Calculated properties

At the r2SCAN meta-GGA level, ordered Al2Se2.5S0.5 (P1, no. 1) shows a formation energy of -1.05 eV per atom.

At the GGA-PBEsol level, AsIn5N2Sb2 (R3m, no. 160) shows a formation energy of 0.23 eV per atom.

According to SevenNet-0 (machine-learned potential), Cu2MgSe2 (P-3m1, no. 164) has a formation energy of -0.50 eV per atom.

According to PET-OMat-S (machine-learned potential), Al2CuRh (Fm-3m, no. 225) has a formation energy of -0.62 eV per atom.

At the GGA-PBEsol level, MoN4Nb3Ti4 (I4mm, no. 107) shows a formation energy of -1.16 eV per atom.

At the GGA-PBEsol level, FRbS2Sn (P2_1/m, no. 11) shows a formation energy of -1.38 eV per atom.

According to r2SCAN meta-GGA, AgFrHgS2 (I-4m2, no. 119) has a formation energy of -0.58 eV per atom.

At the HSE06 hybrid DFT level, AlGaScZn (Pmmm, no. 47) shows a formation energy of -0.49 eV per atom.

At the GGA-PBEsol level, O3RuSb (R3c, no. 161) shows a formation energy of -0.95 eV per atom.

According to GGA-PBEsol, CdPd4SnZn2 (P4/mmm, no. 123) has a formation energy of -0.49 eV per atom.

According to vdW-DF3-opt2, NbRb3Se3Te (R3m, no. 160) has a formation energy of -1.04 eV per atom.

At the r2SCAN meta-GGA level, Cs3La2S6Sc (Cm, no. 8) shows a formation energy of -2.09 eV per atom.

At the SCAN+rVV10 level, Cu2ZnSiS2Te2 (C2) shows a formation energy of -0.39 eV per atom.

At the r2SCAN+SOC level, Al6TaTi4W (C2/m, no. 12) shows a formation energy of -0.35 eV per atom.

According to WC, RhSn2 (Fm-3m, no. 225) has a formation energy of -0.45 eV per atom.

According to r2SCAN+rVV10, AlZr2 (I4/mcm, no. 140) has a formation energy of -0.37 eV per atom.